DFT results

| Crystal | Case | Theory | Remark | Final-state (screening) part of the O 1s shift (relative to the substrate's own line) [eV] |
|---|---|---|---|---|
| hydroxylated wurtzite ZnO(0001) with a bridging OH density of 5.6 × 10¹⁴ cm⁻² | surface O atom (bonded to H and Zn; accepting an H bond from O; 0.6 Å above the adsorbate-free surface's top heavy atom) beside the adsorbed product of the step O-SnMe3* + H2O → O-SnMe2(OH)* + CH4 (earlier: SnMe4 binds at O-H and loses Me as CH4), coverage 0.92 per nm² | r²SCAN ΔSCF on r²SCAN+rVV10 geometries | its lab check passed, but had no case like this; the slab has an unscreened polarization field; the product may have lower forms | 1.15 |